PBE+D3(BJ) gives a two-dimensional (2D) nanosheet of zirconium ditelluride (No. 164) (4 ML) an average nearest-neighbour interatomic distance of 2.883 Å, an out-of-plane distance between the outermost atoms of 23.31 Å and a mean layer spacing of 6.548 Å.